First-principles data

[r2SCAN+rVV10 with HSE06 band edges] BiScS3 [P21/m], Bi antisite on the Sc site (remark: further charges may be stable): unpaired electron count at charge +1 = 1, unpaired electron count at charge 0 = 0.00
[r²SCAN] UO2Cl2 [Pnma], self-trapped hole: trapping energy E_trap = 0.79 eV, energy level above the valence band maximum = 2.00 eV, lattice deformation energy = 1.21 eV
[PBE0] c-In2O3, Mg–C defect pair (Mg_In–C_O) (remark: C_O–Mg_In(+5) may not be converged): metastable trap level E_t − E_v (5+/4+) = 2.63 eV
[r2SCAN+rVV10 with HSE06 band edges] ordered Hg0.5Zn0.5Se [I-42d], F-on-Se substitution, growth conditions most conducive to defect formation (remark: further charges may be stable): formation energy in the +1 charge state with the Fermi level at the valence band maximum = 0.27 eV, formation energy in the -1 charge state with the Fermi level at the valence band maximum = 2.10 eV
[HSE06] LaY3Se6 [P21/m], (30-1) surface, ending in Se over 2 Se, from the bulk band edges: VBM depth below vacuum = 6.20 eV
[r2SCAN+rVV10] C8H12MgN2O8 [P21/c], (010) surface plane, outermost layer O (out of CO), subsurface O, a half-occupied layer of H, C (out of CO), 2 C, 2 H, CH3ON, MgO2, CH3ON, 2 H, 2 C, CO, O, 2 H, O, CO and 2 C, from the bulk band edges: electron affinity χ = 3.68 eV
[r2SCAN with HSE06 band edges] PbFCl-type NdSF, N-on-S substitution (remark: further charges may be stable; 4f levels left out): trap level E_t − E_v (2+/0) = 0.92 eV, trap depth E_c − E_t (2+/0) = 1.24 eV, trap level E_t − E_v (0/1-) = 1.21 eV, trap depth E_c − E_t (0/1-) = 0.95 eV
[r²SCAN] Cu3Au-type Mn3Ge, (110) surface plane, outermost layer a half-occupied layer of Mn, subsurface MnGe: E_surf = 1.61 J/m^2